Rh3Zn2Ge [Cmmm] by DFT-r2SCAN → net magnetic moment μ 0.0 μB per atom
La3Rh4As4 [Pmmm] by DFT-r2SCAN → net magnetic moment μ 0.0 μB per atom
Ba2PtH6 [I4/mmm] by DFT-r2SCAN → net magnetic moment μ 0.0 μB per atom
SrBiO2I [Cmcm] by DFT-r2SCAN → net magnetic moment μ 0.0 μB per atom
Tb3CuSnS7 [P63] by DFT-r2SCAN (remark: 4f moments left out) → net magnetic moment μ 0.0 μB per atom
Sm2Mo2C3 [C2/m] by DFT-r2SCAN (remark: 4f moments left out) → net magnetic moment μ 0.0 μB per atom
LiBaIn2I5 [Cmc21] by r2SCAN+rVV10 → net magnetic moment μ 0.0 μB per atom
Pb(AsF6)F3 [C2/c] by DFT-r2SCAN → net magnetic moment μ 0.0 μB per atom
LiMg2Ga [Fm-3m] by DFT-r2SCAN → net magnetic moment μ 0.0 μB per atom
sulvanite-type Cu3TaS4 [P-43m] by DFT-r2SCAN → net magnetic moment μ 0.0 μB per atom
MgBeTe2 [I-42d] by r2SCAN+rVV10 → net magnetic moment μ 0.0 μB per atom
ScMg2 [P-3m1] by DFT-PBE → net magnetic moment μ 0.1 μB per atom
Mg4CdO5 [C2/m] by DFT-r2SCAN → net magnetic moment μ 0.0 μB per atom
zinc chloride [P-3m1] by r2SCAN+rVV10 → net magnetic moment μ 0.0 μB per atom
ScAlTeO6 [P312] by DFT-r2SCAN → net magnetic moment μ 0.0 μB per atom
BaAgP [P4/nmm] by r2SCAN+rVV10 → net magnetic moment μ 0.0 μB per atom
Be2PO3(BO3) [P21] by DFT-r2SCAN → net magnetic moment μ 0.0 μB per atom
CeFe2Ge2 [I4/mmm] by DFT-r2SCAN → net magnetic moment μ 1.2 μB per atom
KRaBaPt [P3m1] by DFT-r2SCAN → net magnetic moment μ 0.0 μB per atom
SnS2Br2 [P21/c] by HSE06+D3 → net magnetic moment μ 0.0 μB per atom
HfNbC2 [P4/mmm] by DFT-r2SCAN → net magnetic moment μ 0.0 μB per atom
ZnS3 [P-421m] by DFT-r2SCAN → net magnetic moment μ 0.0 μB per atom
MgAu2S2 [P41212] by DFT-r2SCAN → net magnetic moment μ 0.0 μB per atom
CaAuAs [P63/mmc] by r2SCAN+rVV10 → net magnetic moment μ 0.0 μB per atom